DFT results

Crystal  Space group  System  Theory  Remark  Result
GaCo7  Fm-3m  -  r2SCAN+rVV10  -  density of states within about 0.4 eV of the Fermi energy 0.778 states/eV per atom; spin polarization near the Fermi level -64.80 %; largest atomic spin magnetic moment 1.915 Bohr magnetons
GaInAg2Y4  R-3m  (11-20) face, 10.2 Å thick layer  DFT (PBEsol)  -  surface formation energy 1.1 J/m²
Pt2MgCa2  Immm  (100) face, 6.4 Å thick layer  hybrid DFT (HSE06)  doubtful: it includes the strain energy of another functional's geometry  surface formation energy 1.0 J/m²
Heusler AlCo2Nb  Fm-3m  magnesium at the cobalt position, 1 out of 16  vdW-DF2  doubtful: it includes the strain energy of another functional's geometry  ΔE_sub 1.6 eV
Pd2WHfSi2  Pmn2_1  -  SCAN+rVV10  -  density of states within about 0.4 eV of the Fermi energy 0.426 states/eV per atom
Ge5Se5S  Cm  -  DFT (PBEsol)  -  density of states within about 0.4 eV of the Fermi energy 0.395 states/eV per atom; Ge5Se6–Ge5S6 mixing energy (C2/m endmembers as reference) 1.643 meV/atom
Zr2PtPdAlGa  Amm2  -  hybrid DFT (HSE06)  -  calculated bandgap energy 0.0 eV
TiHf4N5  I4/m  (100) face, 14.1 Å thick layer  DFT (r2SCAN)  -  density of states within about 0.2 eV of the Fermi energy 0.379 states/eV per atom
Sn5Ge7Si4  P3m1  indium at the tin position (next to 4 Ge), 1 out of 15  DFT (PBEsol)  doubtful  total spin moment m_s of the cell 0.451 Bohr magnetons; largest atomic spin magnetic moment 0.025 Bohr magnetons
Au4TiMg  Cmmm  (010) face, 12.9 Å thick layer  DFT (PBEsol)  -  surface formation energy 1.8 J/m²
WNb5Ta4  Amm2  -  PET-MAD-S 1.6 (machine-learned potential)  -  polycrystalline transverse sound velocity 1.520 km/s; θ_D from elastic constants 195.5 K
FeB-type ZrGe  -  (001) face, 10.7 Å thick layer  hybrid DFT (HSE06)  -  workfunction 3.7 eV